DFT results

Formula & Space group & System & Theory & Remark & Result \\
\hline
MoNbS$_8$W$_2$ & P3m1 & - & N12 & - & density of states within about 0.4 eV of the Fermi level 0.202 states/eV per atom \\
TiNi3SiGe & P-6m2 & - & PET-OMat-S (machine-learned potential) & - & volume 12.7 Å³/atom \\
Cd$_3$Mg$_2$Te$_5$ & R3m & - & DFT-PBEsol & - & formation energy -0.55 eV/atom \\
BaPdSiGe2 & I4mm & +0.75% biaxial strain in the (001) plane & DFT-r2SCAN & - & lattice constant a 4.579 Å; lattice constant c 10.14 Å; density 6.517 g/cm³; mean distance to the nearest neighbour 2.709 Å; shortest distance from Ge to its first shell of neighbours 2.566 Å; longest distance from Ge to its first shell of neighbours 2.683 Å \\
zincblende SiSn & - & under biaxial strain of -0.75% in the (111) plane & rMS-RPBEl & - & hole mass (harmonic mean over directions) 0.117 m_e; energy relative to the unstrained cell 1.570 meV/atom; mean in-plane stress, positive in tension -1.142 GPa \\
Ge$_2$Si$_7$Sn$_5$ & R3m & under 1 GPa & DFT-HSE06 & - & theoretical band gap 0.45 eV \\
Cu$_3$Ni$_2$ & Immm & - & DFT-PBEsol & - & density of states within about 0.2 eV of the Fermi level 1.018 states/eV per atom; largest spin moment on one atom 0.066 μB \\
BaCu$_2$MgP$_2$ & P$\bar{3}$m1 & +3% (10$\bar{1}$0) biaxial strain, out-of-plane dimension fixed & DFT-HSE06 & - & theoretical band gap 0.00 eV \\
AlAuCo & F$\bar{4}$3m & - & rSCAN & not the ground state & density of states within about 0.2 eV of the Fermi level 0.860 states/eV per atom; mean Fermi velocity 3.908 10⁵ m/s; spin polarisation near the Fermi level -57.60 %; largest spin moment on one atom 1.943 μB \\
β-CCuNS & R3m & -1.6% [11$\bar{2}$0] uniaxial strain & DFT-r2SCAN & - & hole mass (harmonic mean over directions) 0.704 m_e; energy relative to the unstrained cell 0.599 meV/atom; uniaxial stress, positive in tension -0.595 GPa \\
IPSr$_2$ & R$\bar{3}$m & in the Sr$_2$AsI lattice & DFT-PBEsol & - & mean electron effective mass 0.44 m_e \\
GdCoPbSi2 & Aem2 & - & DFT-r2SCAN & - & density of states within about 0.4 eV of the Fermi level 0.373 states/eV per atom; spin polarisation near the Fermi level -0.26 %; largest spin moment on one atom 6.796 μB \\
AsCa$_2$Cs$_2$P & P4mm & - & DFT-HSE06 & - & theoretical band gap 2.31 eV \\
Ni$_7$Rh & Fm$\bar{3}$m & - & DFT-PBEsol & - & lattice constant a 7.036 Å; density 9.798 g/cm³; mean distance to the nearest neighbour 2.487 Å; shortest distance from Rh to its first shell of neighbours 2.487 Å; longest distance from Rh to its first shell of neighbours 2.487 Å \\
Co$_6$CrV & P$\bar{6}$m2 & - & PET-OMat-S (machine-learned potential) & - & volume 10.7 Å³/atom \\
AgAl$_4$Pt$_2$Ru & R$\bar{3}$m & - & MACE-MPA-0 (machine-learned potential) & - & elastic constant C44 28.73 GPa; Poisson's ratio (Hill average) 0.411; longitudinal speed of sound in a polycrystal 4.594 km/s; transverse speed of sound in a polycrystal 1.783 km/s; elastic Debye temperature 246.1 K \\
Pt3Cu4Sn & C2/m & - & DFT-r2SCAN & - & density of states within about 0.2 eV of the Fermi level 0.310 states/eV per atom \\
Ag$_5$Au$_2$ & I4/mmm & under biaxial strain of -2% in the (100) plane & DFT-HSE06 & - & volume 17.2 Å³/atom \\
Pb$_2$Y & I4$_1$/amd & - & DFT-r2SCAN & doubtful: the cell is unstable against strain in DFT & elastic constant C11 53.86 GPa; elastic constant C12 49.98 GPa; elastic constant C13 41.45 GPa; elastic constant C33 72.89 GPa; elastic constant C44 -10.63 GPa \\
MnNiRhTa & I$\bar{4}$m2 & - & DFT-PBEsol & - & formation energy -0.29 eV/atom \\
SbSe$_2$ & C2/m & under biaxial strain of -2% in the (001) plane & HSE06+D3 & - & strain normal to the (001) plane 3.020 % \\
AsPdRh & P4/nmm & +0.8% [100] uniaxial strain & TASK & - & density of states within about 0.2 eV of the Fermi level 0.138 states/eV per atom \\
Ga4N3F3 & Cm & - & SevenNet-0 (machine-learned potential) & - & volume 11.6 Å³/atom \\
CrIr$_3$Ru$_2$ & Amm2 & -1% [010] uniaxial strain & DFT-PBEsol & - & density of states within about 0.2 eV of the Fermi level 0.749 states/eV per atom; energy relative to the unstrained cell 2.637 meV/atom; uniaxial stress, positive in tension -6.180 GPa \\